| Crystal | Space group | Case | Theory | Electron affinity [eV] |
|---|---|---|---|---|
| RbTlO | C2/m | (010) surface, 11.0 Å film | WC | 1.57 |